Simulation summary

A15 elemental iron | r²SCAN | relative change in magnetic moment per unit volumetric strain, (dM/M)/(dV/V) 0.60 | B 163 GPa; vs measured: Fe (Im-3m): bulk modulus = 170 GPa (293 K)
MgMo2Si2 (No. 127) | r²SCAN | Si–Si nearest-neighbor distance 2.40 Å | minimum molybdenum–silicon bond distance d_min 2.53 Å | minimum magnesium–silicon bond distance d_min 2.60 Å
HfIr2Al3 (No. 26) | r²SCAN | bulk elastic modulus 180 GPa
PdPt6Sn (No. 123) | r²SCAN | bulk elastic modulus 236 GPa